Computed values

* oxygen vacancy after addition of 2 H in the near-interface region of Al2O3 (amorphous) on In2O3(001) (bixbyite), 7.3 Å away from interface 1, within the bixbyite In2O3: HISS (remark: one site in one model; the passivant doesn't stay bonded at the defect; an unsure charge correction; the same calculation in HSE06 missed its lab check) ε(+4/+2) above EV of bixbyite In2O3 2.88 eV